Q: What does HSE06-D3(BJ)//r2SCAN+rVV10 give for the reaction Bi(CH3)3(g) → Bi(CH3)2* + CH3* (dissociative adsorption; Bi(CH3)2 goes to the P atom and CH3 to the In atom) at two bonded surface atoms (bare In and bare P) on adsorbate-free InP(110) (A_cell = 1.47 nm²) (remark: its k-points omit Γ, so the gap may be too wide)?
A: The calculated pre-reaction bandgap of the thin slab with surface states included is 2.37 eV, the pre-reaction HOMO level of the slab relative to E_vac is -5.83 eV, the energy of the slab's lowest unoccupied state relative to the vacuum level before reaction is -3.46 eV, the calculated band gap of the thin slab at the transition state (surface states included) is 1.67 eV and the calculated energy gap of the thin slab including surface states with the products bound to the surface is 2.42 eV.

Q: What does HSE06-D3(BJ)//r2SCAN+rVV10 give for the etch step (*Ge)2(*GeH)Ge• + ClF3(g) → (*Ge)2(*GeH)GeF + ClF2(g) (the dangling bond taking F from ClF3) on Ge(100)-(2×1), with one H on each dimer atom (1.28 nm² cell) (remark: its k-points omit Γ, so the gap may be too wide)?
A: The calculated pre-reaction bandgap of the thin slab with surface states is 1.09 eV, the E_HOMO (slab, before reaction, vs. vacuum) is -5.11 eV and the slab LUMO energy vs. vacuum before the reaction step is -4.02 eV.

Task: estimate the HSE06-D3(BJ)//r2SCAN+rVV10 result for the etch step (*Si)2(*SiBr)SiBr + F2(g) → (*Si)2SiBrF + *SiBrF (F2 breaking the Si-Si dimer bond) on Br-Si(100) surface (2×1, 1 Br on each dimer atom) (A_cell = 1.18 nm²) (remark: its k-points omit Γ, so the gap may be too wide).
Answer: calculated pre-reaction bandgap of the thin slab with surface states 1.93 eV, E_HOMO (slab, before reaction, vs. vacuum) -6.26 eV, slab LUMO energy vs. vacuum before the reaction step -4.33 eV, calculated gap between the highest occupied and lowest unoccupied levels of the thin slab, surface states included, after the step and loss of any gaseous product 2.04 eV, highest occupied energy level of the slab relative to vacuum after the reaction step and removal of any gaseous product -6.27 eV and lowest unoccupied energy level of the slab relative to vacuum after the reaction step and removal of any gaseous product -4.23 eV

Task: estimate the HSE06-D3(BJ)//r2SCAN+rVV10 result for the etch step (*N)2(*NH)SiBr + H2O(g) → (*N)2(*NH)Si(OH) + HBr(g) (H2O replacing Br) on β-Si3N4(0001) with 6.0 NH2 and 6.0 NH per nm² (1.50 nm² cell).
Answer: calculated pre-reaction bandgap of the thin slab with surface states 4.42 eV, E_HOMO (slab, before reaction, vs. vacuum) -5.16 eV, slab LUMO energy vs. vacuum before the reaction step -0.74 eV, calculated gap between the highest occupied and lowest unoccupied levels of the thin slab, surface states included, after the step and loss of any gaseous product 4.16 eV, highest occupied energy level of the slab relative to vacuum after the reaction step and removal of any gaseous product -4.83 eV and lowest unoccupied energy level of the slab relative to vacuum after the reaction step and removal of any gaseous product -0.67 eV

Task: estimate the HSE06-D3(BJ)//r2SCAN+rVV10 result for the reaction O-Zr(MeCp)2(OMe)* + NH3 → O-Zr(MeCp)2(NH2)* + MeOH (co-reactant's ligand exchange; following O-H* + Zr(MeCp)2Me(OMe) → O-Zr(MeCp)2(OMe)* + CH4; the grafted Zr is bonded to one O of the surface) on SiO₂(101) (α-cristobalite, 4.9 single silanols/nm²) (A_cell = 1.63 nm²).
Answer: calculated pre-reaction bandgap of the thin slab with surface states included 4.61 eV, pre-reaction HOMO level of the slab relative to E_vac -5.89 eV, energy of the slab's lowest unoccupied state relative to the vacuum level before reaction -1.28 eV, calculated electronic gap of the thin slab model with its surface states following the reaction and release of any volatile product 5.00 eV, highest occupied level of the slab relative to the vacuum level after the reaction and removal of any gaseous product -6.00 eV and slab LUMO energy relative to vacuum after the reaction step (any gaseous product removed) -1.00 eV

Task: estimate the HSE06-D3(BJ)//r2SCAN+rVV10 result for the etch step ClF3(g) → ClF2 (near the surface, with no covalent bond to it) + F (on 3 Mo), where the ClF2 is held as an anion (ClF3 breaking its Cl-F bond) on S-deficient monolayer MoS₂ lacking one in 16 of the top-layer S atoms (A_cell = 1.40 nm²) (remark: its k-points omit Γ, so the gap may be too wide).
Answer: calculated pre-reaction bandgap of the thin slab with surface states 1.68 eV, E_HOMO (slab, before reaction, vs. vacuum) -6.28 eV, slab LUMO energy vs. vacuum before the reaction step -4.60 eV and calculated E_gap (thin slab, incl. surface states, products adsorbed) 1.74 eV

Q: What does HSE06-D3(BJ)//r2SCAN+rVV10 give for the etch step *Al + *OH + HF(g) + H2O(g) → *Al-F + H2O(g) + H2O(g) (HF turning OH into H2O, with H2O as the proton's relay) on hydroxylated α-Al2O3(1-102), with 4.1 terminal OH and 4.1 bridging OH per nm² (1.22 nm² cell)?
A: The calculated pre-reaction bandgap of the thin slab with surface states is 6.15 eV, the E_HOMO (slab, before reaction, vs. vacuum) is -7.38 eV, the slab LUMO energy vs. vacuum before the reaction step is -1.23 eV, the calculated gap between the highest occupied and lowest unoccupied levels of the thin slab, surface states included, after the step and loss of any gaseous product is 6.17 eV, the highest occupied energy level of the slab relative to vacuum after the reaction step and removal of any gaseous product is -7.65 eV and the lowest unoccupied energy level of the slab relative to vacuum after the reaction step and removal of any gaseous product is -1.48 eV.

Q: What does HSE06-D3(BJ)//r2SCAN+rVV10 give for the reaction O-SnI3* + H2O → O-SnI2(OH)* + HI (co-reactant's ligand exchange; following O-H* + SnI4 → O-SnI3* + HI; the grafted Sn is bonded to one O and one OH of the surface) on hydroxylated rutile SnO2(110), with 4.7 terminal OH and 4.7 bridging OH per nm² (A_cell = 1.29 nm²) (remark: sensitive to the slab's thickness)?
A: The calculated pre-reaction bandgap of the thin slab with surface states included is 1.64 eV, the pre-reaction HOMO level of the slab relative to E_vac is -7.28 eV, the energy of the slab's lowest unoccupied state relative to the vacuum level before reaction is -5.64 eV, the calculated electronic gap of the thin slab model with its surface states following the reaction and release of any volatile product is 1.76 eV, the highest occupied level of the slab relative to the vacuum level after the reaction and removal of any gaseous product is -7.30 eV and the slab LUMO energy relative to vacuum after the reaction step (any gaseous product removed) is -5.54 eV.

Task: estimate the HSE06-D3(BJ)//r2SCAN+rVV10 result for the reaction InCl(g) → InCl* (adsorption of a growth species) on clean AlAs(001) c(4×4)β (A_cell = 1.28 nm²) (remark: a bond of the slab itself opens; its k-points omit Γ, so the gap may be too wide).
Answer: calculated electronic gap of the thin slab with its surface states, prior to adsorption 1.63 eV, top of the occupied states of the slab before adsorption, relative to vacuum -5.55 eV, lowest unoccupied orbital energy of the substrate slab before adsorption, relative to vacuum -3.92 eV, calculated Eg,slab after molecular adsorption 0.93 eV, E_HOMO of the slab after adsorption, referenced to the vacuum level -5.40 eV and LUMO of the slab with the adsorbed molecule vs. vacuum -4.47 eV

Q: What does HSE06-D3(BJ)//r2SCAN+rVV10 give for the etch step *Zn + *OH + HI(g) → *Zn-I + H2O(g) (HI turning OH into H2O) on hydroxylated w-ZnO(0001), bridging OH 5.6 nm⁻² (A_cell = 1.08 nm²) (remark: the polar slab has an unscreened field)?
A: The calculated pre-reaction bandgap of the thin slab with surface states is 2.83 eV, the E_HOMO (slab, before reaction, vs. vacuum) is -5.01 eV, the slab LUMO energy vs. vacuum before the reaction step is -2.18 eV, the calculated gap between the highest occupied and lowest unoccupied levels of the thin slab, surface states included, after the step and loss of any gaseous product is 2.89 eV, the highest occupied energy level of the slab relative to vacuum after the reaction step and removal of any gaseous product is -6.10 eV and the lowest unoccupied energy level of the slab relative to vacuum after the reaction step and removal of any gaseous product is -3.20 eV.

Task: estimate the HSE06-D3(BJ)//r2SCAN+rVV10 result for the reaction O-H* + ZnCl2 → O-ZnCl* + HCl (first ligand exchange) on hydroxylated monoclinic HfO2(-111), with 2.3 terminal OH and 2.3 bridging OH per nm² (1.31 nm² cell).
Answer: calculated pre-reaction bandgap of the thin slab with surface states included 5.93 eV, pre-reaction HOMO level of the slab relative to E_vac -7.75 eV, energy of the slab's lowest unoccupied state relative to the vacuum level before reaction -1.82 eV, calculated band gap of the thin slab at the transition state (surface states included) 5.33 eV, calculated electronic gap of the thin slab model with its surface states following the reaction and release of any volatile product 5.33 eV and highest occupied level of the slab relative to the vacuum level after the reaction and removal of any gaseous product -7.26 eV

Task: estimate the HSE06-D3(BJ)//r2SCAN+rVV10 result for a neutral As atom on Si's site in clean Si(001)-2×1, strained by −1.5% in its plane (A_cell = 2.29 nm²) (remark: a carrier lies partly on the slab's underside; its electronic state is in doubt; its k-points omit Γ, so the gap may be too wide).
Answer: calculated electronic gap of the slab model including surface states, with As in the sixth atomic layer 0.20 eV, highest occupied level of the slab (with As in the sixth atomic layer, relative to vacuum) -4.70 eV, lowest unoccupied level of the slab (with As in the sixth atomic layer, relative to vacuum) -4.51 eV, calculated gap of the thin slab with its surface states (with As in the ninth atomic layer) 0.18 eV, highest occupied level of the slab (with As in the ninth atomic layer, relative to vacuum) -4.70 eV and lowest unoccupied level of the slab (with As in the ninth atomic layer, relative to vacuum) -4.52 eV